Crystal & Symmetry & Method & Volume [Å³/atom] \\
\hline
Hg5Se2Te3 & R3m & MS1 & 32.6 \\